Calculations on Ni2CuSn4 [R-3m, No. 166] with MACE-MPA-0 (machine-learned potential) yield an elastic stiffness constant C44 of 40.14 GPa, a polycrystalline Poisson's ratio ν (Hill average) of 0.309, a longitudinal wave velocity of the polycrystalline aggregate of 4.005 km s⁻¹, a transverse sound velocity v_t of the polycrystalline aggregate of 2.107 km s⁻¹ and a θ_D from the mean sound velocity of 261.1 K. Calculations on Cr3GaTiSe8 [R3m, No. 160] (spins parallel) with DFT (r2SCAN) yield a largest on-site spin moment of 3.100 μB. Calculations on MgCdCl2 [P63/mmc, No. 194] with vdW-DF-C09 yield a cell volume per atom of 25.0 Å^3/atom. With MACE-MPA-0 (machine-learned potential), we obtain for FePtCuNi2 [Pm, No. 6] (Pm order with 47% unlike pairs) a formation energy per atom of 0.02 eV atom⁻¹. Calculations on Rb2GeCl4 [C2/m, No. 12] with hybrid DFT (HSE06) yield a calculated min. direct gap of 3.943 eV. Calculations on Ge3Si3N8 [R3, No. 146] (+3% uniaxial strain along [0001], other dimensions held) with DFT (r2SCAN) (remark: doubtful) yield a hole effective mass m_h* harmonically averaged over directions of 1.350 m0. Calculations on CdHg2Te3 [P-3m1, No. 164] with mBEEF (remark: doubtful) yield an electronic DOS in a window of about ±0.2 eV centered on the Fermi energy of 0.508 states/eV per atom. Calculations on Cu3Au-type HfIr3 with DFT-PBEsol yield an elastic stiffness constant C44 of 228.4 GPa, a polycrystalline Poisson's ratio ν (Hill average) of 0.266, a longitudinal wave velocity of the polycrystalline aggregate of 5.072 km s⁻¹, a transverse sound velocity v_t of the polycrystalline aggregate of 2.864 km s⁻¹ and a θ_D from the mean sound velocity of 383.7 K. Calculations on CoFe2Si [Fm-3m] with PBEsol+SOC yield an electronic DOS in a window of about ±0.2 eV centered on the Fermi energy of 1.171 states/eV per atom, a largest on-site spin moment of 1.661 μB and a largest absolute orbital contribution to an atom's magnetic moment of 0.075 μB. Calculations on silver cyanide (AgCN) [R3m, No. 160] (+1% biaxial strain in the (11-20) plane) with rev-vdW-DF2 yield a calculated min. direct gap of 3.543 eV. Calculations on K3Ag3SbAs [R3m, No. 160] with GW (G0W0 from HSE06) yield a lowest photon energy hν with α ≥ 10 μm⁻¹ of 2.414 eV, a power reflection coefficient at 589 nm of 29.95 %, a refractive index at 589 nm of 3.414, a k at 589 nm of 0.108, a refractive index at 193 nm of 0.956 and a k at 193 nm of 1.431. With DFT-PBEsol, we obtain for uranium borocarbide (UBC) [Cmcm, No. 63] (+2.4% biaxial strain in the (001) plane) a lowest Γ-point phonon frequency excluding acoustic modes (imaginary reported as negative) of 123.5 cm⁻¹.